First-principles data

α-cristobalite SiO2(101) terminated by 4.9 non-geminal single silanol groups per nm², reaction O-AlMe2* + O3 → O-AlMe(OOOMe)* (oxidant's insertion; following O-H* + AlMe3 → O-AlMe2* + CH4; the grafted Al is bonded to one O and one OH of the surface), 1.63 nm² supercell; r2SCAN+rVV10; transition-state interatomic distance of the Al–O bond made in the reaction: 1.86 angstrom; transition-state interatomic distance of the C–O bond made in the reaction: 2.73 angstrom; R(Al-C) in the transition-state geometry, bond broken: 2.29 angstrom; lower bound on ν‡ (imaginary mode, absolute value): 91 cm^-1